formula  symmetry  method  result
NbMgLaCaO6  Cm, no. 8  r2SCAN  mean Bader basin volume (Ca) 12.1 Å³; mean Bader basin volume (La) 17.8 Å³; mean Bader basin volume (Mg) 4.5 Å³; mean Bader basin volume (Nb) 8.6 Å³; mean Bader basin volume (O) 13.4 Å³
Y6Ge3TeSe2  C2/m, no. 12  r²SCAN+rVV10  mean Bader basin volume (Y) 16.2 Å³; mean Bader basin volume (Ge) 34.7 Å³; mean Bader basin volume (Te) 39.0 Å³; mean Bader basin volume (Se) 33.9 Å³